Calculated properties

## MgAgInSe2S (Cm)
N12 results
average volume per atom: 25.7 A^3/atom